Formula	Space group	System	Theory	Remark	Result
Y2Zr2N3	C2/m	-	DFT-r2SCAN	-	percentage change in lattice constant a for a volume change of 1% 0.40; per cent change in b-axis length for a unit-cell volume change of 1 per cent 0.34; percent change in lattice parameter c per 1% change in volume 0.32
BaNiFeF7	Cc	-	r2SCAN+U and HSE06	signs depend on the cell's orientation	piezoelectric constant d11 -0.3 pC/N; piezoelectric constant d12 -1.5 pC/N; piezoelectric constant d13 0.2 pC/N; piezoelectric constant d15 1.9 pC/N; piezoelectric constant d24 -1.4 pC/N; piezoelectric constant d26 -1.2 pC/N
stannite Cu2ZnGeSe4	I-42m	conduction electrons	r2SCAN+SOC	The undoped crystal's own electrons and holes change the coefficient by 10 μV/K or more up to 10¹⁸ per cm³ at 300 K, up to 10¹⁹ at 600 K and up to 10²⁰ at 900 K, and the second set's often at heavier doping and lower temperature too. Those values hang on the gap, and on giving electrons and holes the same relaxation time. r2SCAN usually makes a gap too narrow. HSE06 gives these bands a gap of 0.73 eV	Seebeck coefficient at room temperature and a carrier concentration of 1e+18 cm⁻³ -118 μV/K; Seebeck coefficient at room temperature and a carrier concentration of 1e+19 cm⁻³ -90 μV/K; Seebeck coefficient at room temperature and a carrier concentration of 1e+20 cm⁻³ -63 μV/K
CuMg2V2O8	P21/c	at T = 300 K	DFT-r2SCAN	-	lattice thermal conductivity 6.2 W/m·K; phonon thermal conductivity of the isotopically pure crystal 6.2 W/m·K; κ_ph with boundary scattering for 100 nm grains 4.3 W/m·K; lattice thermal diffusivity 2.2 mm²/s; isochoric heat capacity Cv 2.75 MJ/(m³ K); heat-capacity-weighted anharmonic linewidth-to-frequency ratio in percent 1.6
BaFe2(P2O7)2	C2/c	-	r2SCAN+U and HSE06	-	static ε_r 11.1
As2TeSe2	R3m	-	r2SCAN and r2SCAN+rVV10	signs depend on the cell's orientation	lattice contribution to the linear electro-optic coefficient r51 -13.6 pm/V; lattice contribution to the linear electro-optic coefficient r33 -4.23 pm/V; lattice contribution to the linear electro-optic coefficient r22 4.55 pm/V; lattice contribution to the linear electro-optic coefficient r13 0.34 pm/V
FeTiO3	Cc	-	r2SCAN+U	-	√⟨u²⟩ per Cartesian component for Fe at 298 K 0.074 angstrom; √⟨u²⟩ per Cartesian component for Ti at 298 K 0.063 angstrom; √⟨u²⟩ per Cartesian component for O at 298 K 0.075 angstrom
B1 YBi	-	-	DFT-r2SCAN	-	superconducting transition temperature for μ* = 0.10 0.00 K; superconducting transition temperature for μ* = 0.16 0.00 K